pristine Nb(110) surface, reaction ZnEt2 → ZnEt* + Et* (dissociative adsorption), lateral cell area of 1.23 nm² / r2SCAN+rVV10 / R(Zn-C) in the transition-state geometry, bond broken: 2.35 Å / lower bound on the imaginary mode frequency at the first-order saddle point: 151 cm^-1